DFT results

* tetragonal gallium tantalum oxide GaTaO4 (I4_1/amd): AM05 V/N 11 Å^3/atom
* monoclinic iron gold aluminum boride Fe3AuAlB7 (Pm): PET-OMat-S (machine-learned potential) E_form 0.0 eV per atom
* Ge2BiAsTe5 (P3m1), P3m1 order with 10% unlike pairs: LAK (remark: doubtful: it includes the strain energy of another functional's geometry) E_form 0.1 eV per atom
* rhombohedral RbPF6 (R-3): LDA electron effective mass m* 0.57 mₑ
* antifluorite Rb2Te (Fm-3m): rev-vdW-DF2 V/N 52 Å^3/atom
* rhombohedral AuInNCl (R3m): LDA (remark: doubtful: it includes the strain energy of another functional's geometry) E_form 0.2 eV per atom
* Mn2Ni (I4/mmm): PET-OMat-S (machine-learned potential) (remark: not the ground state) V/N 11 Å^3/atom
* trigonal lithium iron sulfide LiFeS2 (P-3m1), sheared by +3.6% between the [0001] and [1-100] axes: PBE mean density of states in a window of roughly ±0.2 eV centred on EF 0.828 states/eV per atom, avg. Fermi velocity vF 1.274 10⁵ m/s, spin polarization near EF -97.19 %, largest on-site spin moment 0.946 μB